DFT results

Formula  System  Theory  Remark  Result
porous organosilica glass (SiCOH) with Me/Si = 2/3 (simulation cell: Si27C18O45H54)  reaction Si-O + HBr → Si-Br + H-O of one molecule with one Si-O bond, product of the attack on Si with 3 O and 1 C neighbours, at one 1.64 Å bond chosen for a low-lying transition state, the departing O joined to 2 Si at 128° to the bond  r2SCAN+rVV10  the glass is a bond-switching model  Si–O distance for the scissile bond (attacked to departing atom) 3.23 Å; d(Si–Br) between the attacked atom and the Br from the molecule 2.24 Å; interatomic distance between the reacting molecule's Br and the migrating H 2.97 Å; interatomic distance between the departing O and the migrating H 0.97 Å
amorphous phase of SiO2  reaction Si-O + HCl → Si-Cl + H-O of one molecule with one Si-O bond, pre-reaction complex at one 1.63 Å bond chosen for a low-energy transition state, attacked Si bonded to 4 O, leaving O bonded to 2 Si, Si–O–Si angle 122°  r2SCAN+rVV10  a learned potential made the glass  Si–O distance for the scissile bond (attacked to departing atom) 1.63 Å; d(Si–Cl) between the attacked atom and the Cl from the molecule 4.09 Å; interatomic distance between the reacting molecule's Cl and the migrating H 1.29 Å; interatomic distance between the departing O and the migrating H 3.20 Å
organosilicate glass (SiCOH) with one methyl group to each Si (modelled as Si22C22O33H66)  reaction Si-O + HBr → Si-Br + H-O of one molecule with one Si-O bond, at one 1.64 Å bond picked for a low transition state, with the attacked Si bonded to O at 1.61, O at 1.64, O at 1.64 and C at 1.84 Å, and the leaving O to 2 Si at an angle of 127° to the bond, with the molecule beside it, before it reacts  r2SCAN+rVV10  the glass is a bond-switching model  Si–O distance for the scissile bond (attacked to departing atom) 1.66 Å; d(Si–Br) between the attacked atom and the Br from the molecule 4.30 Å; interatomic distance between the reacting molecule's Br and the migrating H 1.46 Å; interatomic distance between the departing O and the migrating H 1.77 Å